DFT-r2SCAN gives V substituting for Al at a c-type threading screw dislocation (TSD) in hexagonal aluminum nitride (AlN) (space group P6$_3$mc) (screw dislocation, b = [0001], line parallel to b, lowest-energy core configuration found, 1 defect per 10.0 Å of dislocation length) a shortest interatomic distance from V in the bulk crystal (charge state 0) of 1.97 Å, a Löwdin charge of V in the bulk, charge state 0 of 1.22 e, a Hirshfeld magnetic moment of V in the bulk in charge state 0 of 1.73 Bohr magnetons and a V$_{rel}$ in bulk (charge state 0) of 3.6 Å^3.